Simulation summary

Crystal & Case & Functional & Remark & Segregation energy relative to an interstitial site in bulk Ru (negative = favorable segregation) [eV] \\
\hline
hcp Ru (10-12)[1-210] symmetric tilt grain boundary containing B & on the most open Ru site of the GB, 1 solute/0.69 nm² & DFT (r2SCAN) & this method missed its lab check; the solute relaxes over 1 Å off that site & 0.96 \\